Computed values

Calculations on a neutral missing S atom (v_S) (site 4 of 5) in Cd6HgS5Se2 (No. 160) (supercell of 42 atoms) with DFT-r2SCAN yield an average displacement of first-nearest-neighbor atoms away from the defect site of -0.272 Å and a maximum host-atom displacement of 0.641 Å.

With DFT-r2SCAN, we obtain for a neutral Rb-on-Tl antisite defect (Rb_Tl) (site 1 of 2) in RbScTl2I6 (No. 146) (supercell of 30 atoms) an average displacement of first-nearest-neighbor atoms away from the defect site of 0.097 Å and a maximum host-atom displacement of 0.436 Å.

Calculations on a neutral missing O atom (v_O) (site 1 of 8) in ordered Hf0.5Zr0.5GeO4 (No. 6) (supercell of 24 atoms) with DFT-r2SCAN yield an average displacement of first-nearest-neighbor atoms away from the defect site of -0.023 Å and a maximum host-atom displacement of 0.548 Å.

With DFT-HSE06, we obtain for a neutral Hg-on-Te antisite defect (Hg_Te) (next to 3 Cd and 1 Hg) in ordered Cd0.8Hg0.2S0.6Te0.4 (No. 8) (supercell of 30 atoms) an average displacement of first-nearest-neighbor atoms away from the defect site of -0.026 Å and a maximum host-atom displacement of 1.605 Å.

With DFT-r2SCAN, we obtain for a neutral Cu-on-Rh antisite defect (Cu_Rh) in ScRhCuSi2 (No. 119) (supercell of 25 atoms) an average displacement of first-nearest-neighbor atoms away from the defect site of 0.017 Å and a maximum host-atom displacement of 0.023 Å.

Calculations on a neutral missing Zn atom (v_Zn) in Ti2ZnSn (No. 123) (supercell of 32 atoms) with DFT-r2SCAN yield an average displacement of first-nearest-neighbor atoms away from the defect site of -0.013 Å and a maximum host-atom displacement of 0.040 Å.

Calculations on a neutral missing La atom (v_La) (next to 6 Te) in La4PoTe3 (No. 221) (supercell of 32 atoms) with DFT-r2SCAN yield an average displacement of first-nearest-neighbor atoms away from the defect site of -0.034 Å and a maximum host-atom displacement of 0.034 Å.

With DFT-r2SCAN, we obtain for a neutral missing Ga atom (v_Ga) in BaGaAl (No. 129) (supercell of 24 atoms) an average displacement of first-nearest-neighbor atoms away from the defect site of -0.101 Å and a maximum host-atom displacement of 0.143 Å.

With DFT-r2SCAN, we obtain for a neutral Ta-on-Cu antisite in TaCuGe (Pnma) (24-atom cell) an average displacement of first-nearest-neighbor atoms away from the defect site of 0.163 Å and a maximum host-atom displacement of 0.294 Å.

Calculations on a neutral missing Te atom (v_Te) (next to 3 Cd and 1 Mg) in ordered Mg0.25Cd0.75Se0.25Te0.75 (No. 38) (supercell of 32 atoms) with DFT-HSE06 yield an average displacement of first-nearest-neighbor atoms away from the defect site of -0.289 Å and a maximum host-atom displacement of 0.778 Å.

Calculations on a neutral missing Ga atom (v_Ga) in Zr5Ga2Sb (No. 69) (supercell of 32 atoms) with DFT-r2SCAN yield an average displacement of first-nearest-neighbor atoms away from the defect site of 0.020 Å and a maximum host-atom displacement of 0.224 Å.

With DFT-r2SCAN, we obtain for a neutral missing In atom (v_In) in PdAuAgIn (No. 131) (supercell of 32 atoms) an average displacement of first-nearest-neighbor atoms away from the defect site of -0.048 Å and a maximum host-atom displacement of 0.199 Å.